- Br2Cl4HfSe4 (P-1, no. 2): r2SCAN with spin–orbit coupling r2SCAN gap with the coupling 1.46 eV
- defect pyrochlore NaO3Sb: r2SCAN with spin–orbit coupling r2SCAN gap with the coupling 2.48 eV; vs expt.: NaO3Sb (ilmenite, R-3): band gap 3.6 eV
- Sr5ZnGa6S15 (strontium zinc gallium sulfide) (Ama2, no. 40): r2SCAN with spin–orbit coupling r2SCAN gap with the coupling 2.99 eV
- Ba3Bi2O6 (barium bismuth oxide) (P-1, no. 2): r2SCAN with spin–orbit coupling r2SCAN gap with the coupling 3.32 eV
- AsNb9O25 (C2, no. 5): r2SCAN with spin–orbit coupling r2SCAN gap with the coupling 2.73 eV
- Rb6CaCl8 (rubidium calcium chloride) (R-3, no. 148): r2SCAN with spin–orbit coupling r2SCAN gap with the coupling 5.50 eV
- Ce3WN6 (Cmc21): r2SCAN with spin–orbit coupling r2SCAN gap with the coupling 1.36 eV
- Ga2Te3 (gallium telluride) (P21/c, no. 14): r2SCAN with spin–orbit coupling r2SCAN gap with the coupling 1.02 eV; vs expt.: Ga2Te3 (sphalerite, F-43m): band gap 1.35 eV (298 K)
- CsGaMo2O8 (cesium gallium molybdenum oxide) (P-3m1, no. 164): r2SCAN with spin–orbit coupling r2SCAN gap with the coupling 4.49 eV
- NaCdInF6 (sodium cadmium indium fluoride) (P42nm, no. 102): r2SCAN with spin–orbit coupling r2SCAN gap with the coupling 4.73 eV
- Cs4CuKO2S (P4/mmm, no. 123): r2SCAN with spin–orbit coupling r2SCAN gap with the coupling 1.19 eV
- Ti2Pt2GaBi (I-42d): r2SCAN with spin–orbit coupling r2SCAN gap with the coupling 0.80 eV
- C12H14N4S2 (P-1, no. 2): r2SCAN with spin–orbit coupling r2SCAN gap with the coupling 2.98 eV
- NaAlB14 (sodium aluminum boride) (Imma, no. 74): r2SCAN with spin–orbit coupling r2SCAN gap with the coupling 1.78 eV
- C3H11NO7P2Zn (P-1, no. 2): r2SCAN with spin–orbit coupling r2SCAN gap with the coupling 5.67 eV
- BiCdK2SbSr (Pmc21, no. 26): r2SCAN with spin–orbit coupling r2SCAN gap with the coupling 0.08 eV
- RbIn2Sn2Br7 (rubidium indium tin bromide) (Imm2, no. 44): r2SCAN with spin–orbit coupling r2SCAN gap with the coupling 1.49 eV
- SrB4O6F2 (P-1): r2SCAN with spin–orbit coupling r2SCAN gap with the coupling 6.56 eV
- Ag4PbP10 (silver lead phosphide) (R3m, no. 160): r2SCAN with spin–orbit coupling r2SCAN gap with the coupling 0.34 eV
- La2MgO4 (lanthanum magnesium oxide) (Cmce, no. 64): r2SCAN with spin–orbit coupling r2SCAN gap with the coupling 3.61 eV
- orthorhombic Cu2Se4SiZn: r2SCAN with spin–orbit coupling r2SCAN gap with the coupling 0.90 eV; vs expt.: band gap 2.2 eV (wurtz-stannite, 300 K, indirect)
- C12H10F3N3O (P-1): r2SCAN with spin–orbit coupling r2SCAN gap with the coupling 3.94 eV
- C12H16CaK2N12O16 (C2/m, no. 12): r2SCAN with spin–orbit coupling r2SCAN gap with the coupling 5.08 eV
- F2NaO2P (P-1, no. 2): r2SCAN with spin–orbit coupling r2SCAN gap with the coupling 6.10 eV